formula & case & functional & remark & result \\
\hline
the reaction Me-amd* + HCOOH* → HMe-amd* + HCOO* on Ir(111) & HMe-amd: N,N'-dimethylacetamidine, Me-amd: N,N'-dimethylacetamidinate & optB88-vdW//rev-vdW-DF2 & not checked against measurements & reaction energy (each species adsorbed separately) -0.42 eV \\
surface reaction cyclo[BBB](ads) → BBB(ads) on Mo(110) & - & optB88-vdW//rev-vdW-DF2 & not checked against measurements & reaction energy (each species adsorbed separately) -0.92 eV \\
aminated monoclinic HfO2(001) with 3.8 × 10¹⁴ cm⁻² bridging NH2 and 3.8 × 10¹⁴ cm⁻² bridging OH & reaction N-H* + SiMe3(NMe2) → N-SiMe3* + HNMe2 (SiMe3(NMe2) = (dimethylamino)trimethylsilane), slab cell with a surface area of 1.06 nm² & HSE06-D3(BJ)//r²SCAN+rVV10 & not checked against measurements; the slab has a lower form & reaction energy (from the separated reactants to the adsorbed products) -0.92 eV; reaction energy (from the separated reactants to the separated products) -0.46 eV; desorption energy of the gaseous product 0.46 eV \\
α-cristobalite SiO2(101) with 4.9 single silanols per nm² & reaction O-Zr(NMe2)3* + NH3 → O-Zr(NH2)(NMe2)2* + HNMe2 (co-reactant's ligand exchange; following O-H* + Zr(NMe2)4 → O-Zr(NMe2)3* + HNMe2; the grafted Zr is bonded to one O and one OH of the surface), 1.63 nm² cell & ωB97M-V//r²SCAN+rVV10 with a CCSD(T) cluster correction & not checked against measurements; other bonds change too & reaction energy (from the separated reactants to the separated products) -0.96 eV; reaction energy (from the separated reactants to the adsorbed products, before desorption) -2.01 eV; desorption energy of the gaseous product 1.05 eV \\
reaction Ru(cyclo[C(CH(CH2)(CH3))CHCHC(CH3)CHCH])* → Ru* + cyclo[C(CH(CH2)(CH3))CHCHC(CH3)CHCH]* on Ru(10-15) & - & RPBE//rev-vdW-DF2 & this method puts whole depositions too far uphill & reaction energy (each species adsorbed separately) 0.03 eV \\
Si(100)-(2×1), with one H on each dimer atom & reaction [C4H9O3P]H* + HfCl4 → [C4H9O3P]HfCl3* + HCl at a full inhibitor layer of butylphosphonic acid (bound by BuPO3H2 + H* → PC4H10O3* + H2; 5.1 per nm²), less one molecule per cell,, 1.18 nm² cell & HSE06-D3(BJ)//r²SCAN+rVV10 & not checked against measurements & reaction energy (from the separated reactants to the separated products) 0.34 eV \\
the reaction SiBr* + H* → HBr* + Si* on Si-terminated hexagonal MoSi2(10-11) & - & RPBE//rev-vdW-DF2 & not checked against measurements & reaction energy (each species adsorbed separately) 1.23 eV \\
dissociation of adsorbed C2H2 into CHC* and H* on Al-terminated θ-CuAl2(001) & - & r²SCAN+rVV10//rev-vdW-DF2 & not checked against measurements; the surface itself rearranges & reaction energy (each species adsorbed separately) 1.12 eV \\
the reaction CF3CO* → CF3* + CO* on Rh(111) precovered with 4.0 I per nm² & 1.01 nm² cell & optB88-vdW//rev-vdW-DF2 & not checked against measurements & reaction energy (each species adsorbed separately) -0.90 eV \\
CH3C(CH)O* → CH3CO* + CH* on W(110) & - & RPBE//rev-vdW-DF2 & not checked against measurements & reaction energy (each species adsorbed separately) -0.83 eV \\
TiO2 in the amorphous state & reaction Ti-O + NH3 → Ti-NH2 + H-O of one molecule with one Ti-O bond, for one 1.79 Å Ti–O bond selected for low product energy, attacked Ti coordinated by 5 O, leaving O by 2 Ti, Ti–O–Ti angle 138° & PBE0-D3(BJ) on r²SCAN+rVV10 geometries & the same calculation in r2SCAN+rVV10 missed its lab check on reaction energies; a learned potential made the glass; other bonds change too; the search is unsure in glasses with a metal; the attacked bond doesn't fully break & reaction energy (from the free gas and the empty glass, negative if favourable) -0.41 eV \\
decomposition of the NO adsorbate to N and O adatoms on silicon-terminated tetragonal WSi2(112) & - & RPBE//rev-vdW-DF2 & not checked against measurements; the surface itself rearranges & reaction energy (each species adsorbed separately) -2.52 eV \\
reaction Ta((CH3)3CN)(NH2)* → Ta((CH3)3CNH)(NH)* on N-terminated ε-TaN(10-11) & - & r²SCAN+rVV10//rev-vdW-DF2 & this method puts whole depositions too far uphill & reaction energy (each species adsorbed separately) 0.21 eV \\
hydrogenated amorphous silicon carbonitride (a-SiCN:H, 39 at.% H, Si36N22C28H54 cell) & reaction Si-CH3 + H2 → Si-H + CH4 of one molecule with one Si-CH3 bond, single representative site, Si-C length 1.87 Å, attacked Si coordination 1 H + 3 C, leaving C coordination 3 H + 1 Si, angles at C of 105, 113 and 114 deg to the bond & rev-vdW-DF2 on r²SCAN+rVV10 geometries & the same calculation in r2SCAN+rVV10 missed its lab check on reaction energies; the glass is a bond-switching model & reaction energy (from the free gas and the empty glass, with the by-product removed to the gas, negative if favourable) -0.22 eV \\
CH3N(CH2)CH3(ads) → CH3N(CH2)CH2(ads) + H(ads) on IrAl(110) with mixed Al/Ir termination & - & r²SCAN+rVV10//rev-vdW-DF2 & not checked against measurements & reaction energy (each species adsorbed separately) -0.61 eV \\
scission of surface-bound CH3C(CH3)NCCH into surface-bound CH3C(CH3)N and CHC on the Co/Si termination of CoSi(100) & - & rev-vdW-DF2 & not checked against measurements & reaction energy (each species adsorbed separately) -0.25 eV \\
bare C54-TiSi2(001) & reaction SiMe3(NMe2) → C5H14NSi* + H* (by C-H scission; SiMe3(NMe2) = (dimethylamino)trimethylsilane), 1.57 nm² cell & rev-vdW-DF2//r²SCAN+rVV10 & not checked against measurements; other bonds change too; the slab has a lower form & reaction energy (from the separated reactants to the adsorbed products) -0.42 eV \\
CH3N(CH)CHCN(CH3)CH3* dissociation to CH3N(CH)CHCN(CH2)CH3* + H* at the (0001) surface of cobalt & - & r²SCAN+rVV10//rev-vdW-DF2 & not checked against measurements; its magnetic state may differ from rev-vdW-DF2's & reaction energy (each species adsorbed separately) -0.10 eV \\
otherwise H-covered Si(001)-2×1 & reaction H* + Cl* → HCl(g) (recombinative desorption) at the two atoms of one dimer (Si-H and Ge-Cl), 2.36 nm² cell & rev-vdW-DF2//r²SCAN+rVV10 & not checked against measurements & reaction energy (to the separated products) 2.23 eV; reaction energy (to the adsorbed products, before desorption) 2.13 eV; desorption energy of the gaseous product 0.10 eV \\
MoO(NH3)Cl2(ad) → MoO(NH3)Cl(ad) + Cl(ad) on β-Mo2N(001) (Mo/N-terminated) & - & optB88-vdW//rev-vdW-DF2 & this method puts whole depositions too far uphill & reaction energy (each species adsorbed separately) -0.32 eV \\
bare Cu(111) surface & reaction HfCl4 → HfCl3* + Cl* at a full inhibitor layer of pyrrole (bound by pyrrole → C4H4N* + ½ H2; 4.0 per nm²), less one molecule per cell,, slab cell with a surface area of 1.48 nm² & optB88-vdW//r²SCAN+rVV10 & not checked against measurements; the inhibitors move aside, over an unknown barrier & reaction energy (from the separated reactants to the adsorbed products) -1.36 eV \\
phosphosilicate glass with one P to eight Si (modelled as Si32P4O74) & reaction P=O + H2O → P(OH)-OH of one molecule with one P=O bond, at one 1.45 Å bond picked as typical, with the attacked P bonded to O at 1.45, O at 1.55, O at 1.55 and O at 1.59 Å, and the double bond's O to 1 P & r²SCAN on r²SCAN+rVV10 geometries & the same calculation in r2SCAN+rVV10 missed its lab check on reaction energies; the glass is a bond-switching model & reaction energy (from the free gas and the empty glass, negative if favourable) 0.61 eV \\
reaction AlH(EtCp)* → Al(EtCp)* + H* on Al/Co-terminated CoAl(110) & - & rev-vdW-DF2 & this method puts whole depositions too far uphill & reaction energy (each species adsorbed separately) -0.58 eV \\
hydroxylated α-Al2O3(0001), with 15.3 bridging OH per nm² & reaction O-AlMe(OiPr)* → O-AlMe(OH)* + MeCH=CH2 (alkene elimination; following O-H* + AlMe2(OiPr) → O-AlMe(OiPr)* + CH4; the grafted Al is bonded to one O and one OH of the surface), 1.37 nm² cell & rev-vdW-DF2//r²SCAN+rVV10 & not checked against measurements & reaction energy (to the separated products) 0.80 eV; reaction energy (to the adsorbed products, before desorption) 0.43 eV; desorption energy of the gaseous product 0.37 eV \\
clean TiN(100) & reaction InCp → C5H4In* + H* (by C-H scission, with the H going to the surface's N; InCp = (cyclopentadienyl)indium), slab cell with a surface area of 1.16 nm² & rev-vdW-DF2//r²SCAN+rVV10 & not checked against measurements; its electronic state is in doubt & reaction energy (from the separated reactants to the adsorbed products) 0.44 eV \\